{"formula": "MFM capacitor at 0 V (ferroelectric: Pca21 Hf0.5Zr0.5O2 (111), both electrodes: Pt (111))", "case": "6 cation planes thick, ordered alloy, fcc Pt strained to fit the film, abrupt single-domain model, polarization counted from cubic fluorite, with 1/2 O removed and 1/2 N added for each outermost cation at its top interface, polarized away from the top interface, at the interface that the polarization points toward", "xc": "r²SCAN+rVV10", "remark": "not checked against measurements", "areal number density of film O to electrode Pt contacts [per nm²]": 6.6, "smallest interatomic separation between film-side O and electrode-side Pt [Å]": 2.06, "average length of interfacial contacts between O atoms of the film and Pt atoms of the electrode [Å]": 2.13, "areal number density of film Hf to electrode Pt contacts [per nm²]": 13.3, "smallest interatomic separation between film-side Hf and electrode-side Pt [Å]": 2.80, "average length of interfacial contacts between Hf atoms of the film and Pt atoms of the electrode [Å]": 3.24}